r²SCAN run on TiOs3Al2 (P-3m1, trigonal) finished: density = 13.44 g/cm³, energy above competing phases = 2 meV/atom, cohesive energy = 6.60 eV/atom, states at Fermi level = 0.54 per eV per atom
r²SCAN run on SiO2 (R-3c) finished: computed band gap = 6.42 eV [measured: SiO2 (phase not stated): band gap 9.0 eV (300 K)]
HSEsol run on palmierite-type Sr3V2O8 finished: magnetic moment = 0.00 μB/atom
HSE06 run on double perovskite Ba2YSbO6 finished: computed band gap = 5.73 eV
HSE06 run on Ca3Pr22C8Br40 (P-1, triclinic) (remark: 4f levels left out) finished: computed band gap with spin-orbit coupling = 2.34 eV
DD-r2SCANH with spin-orbit coupling run on Na2ZnZrSe4 (Cm, monoclinic) finished: excess of the least direct gap over the band gap by DD-r2SCANH = 0.00 eV
r²SCAN run on BiTaO4 (Pnna, orthorhombic), (1 1 1) slab finished: surface energy = 0.93 J/m2
r²SCAN run on PdPt5 (C2/m, monoclinic) (remark: the magnetic order is undecided) finished: magnetic moment = 0.20 μB/atom
r²SCAN run on rocksalt CdS finished: magnetic moment = 0.00 μB/atom
r²SCAN run on Hf2ZrNbMoC5 (P63mc, hexagonal) finished: density = 9.81 g/cm³, energy above competing phases = 15 meV/atom, cohesive energy = 7.65 eV/atom, states at Fermi level = 0.23 per eV per atom
r²SCAN run on Fe3Te4 (R-3, rhombohedral) finished: formation energy = -0.04 eV/atom
HSE06 run on TiNb(PO4)3 (R3c, rhombohedral) finished: formation energy = -2.63 eV/atom
r2SCAN+rVV10 run on SrScC3 (C2/m, monoclinic) finished: volume = 14.5 Å³/atom
r²SCAN run on Mn2CrMo2O12 (Pbcn, orthorhombic) finished: computed band gap = 0.53 eV
r²SCAN run on BaB2O4 (R-3c, rhombohedral) finished: formation energy = -2.90 eV/atom
r²SCAN run on Sr4Ce4O11(O2) (P1) finished: depth of the self-trapped hole's level = 1.81 eV, hole self-trapping energy = 0.92 eV